- orthorhombic BiPr2Sn3(0 0 1) surface [Amm2]: DFT-r2SCAN surface energy 0.8 J/m²